crystal, symmetry, functional, site-projected magnetic moment of Cu [μ_B]
K2CuHgF6, I4/m, r²SCAN, 0.76